Calculated properties

SbNbS4 in P-6m2, Mo substituting for Nb, 1 in 4 by DFT-r2SCAN (remark: doubtful: it includes the strain energy of another functional's geometry) → substitution energy E_sub 0.9 eV